DFT results

With r2SCAN+rVV10, we obtain for a free-standing (010) film of 6 cation layers cut from polar orthorhombic (Pca21) ZrO2 (polar axis c, with 1 × (O replaced by 2 Cl) on each face per 27 Å² cell) (remark: not checked against measurements) a surface stress f along the 5.08 Å cell axis (f > 0 for tension) of -3.99 N/m, a surface stress τ transverse to the 5.08 Å unit-cell edge (τ > 0 tensile) of -1.44 N/m and a magnitude of the surface stress f$_{xy}$ (x along the 5.08 Å cell edge) of 0.01 N/m.